First-principles data

YNi5Ge3 in Pnma
functional: r²SCAN
density of states at the Fermi energy: 0.45 per eV per atom

BaCa2Pt2 intermetallic in I4/mmm
functional: r²SCAN
density of states at the Fermi energy: 0.54 per eV per atom

Ru3Ga2Ge (ruthenium gallium germanide) in Cmmm
functional: r²SCAN
density of states at the Fermi energy: 0.68 per eV per atom

Ti2PdCu3Al2 in P-4m2
functional: r²SCAN
density of states at the Fermi energy: 0.30 per eV per atom

Er4Ni2InGe4 (erbium nickel indium germanide) in C2/m
functional: r²SCAN
density of states at the Fermi energy: 0.28 per eV per atom

Zr2CuAl intermetallic in P4/mmm
functional: r²SCAN
density of states at the Fermi energy: 0.55 per eV per atom

ScZrNiZn intermetallic in F-43m
functional: r²SCAN
density of states at the Fermi energy: 0.84 per eV per atom

Ti6Sn2C (titanium tin carbide) in Fm-3m
functional: r²SCAN
density of states at the Fermi energy: 0.34 per eV per atom